Simulation summary

crystal	symmetry	theory	ΔEf [eV per atom]
tetragonal PtRh₂Sc₃	P4/mmm, tetragonal	r²SCAN	-1.1
tetragonal GaZrSc₂	P4/mmm, tetragonal	r²SCAN	-0.3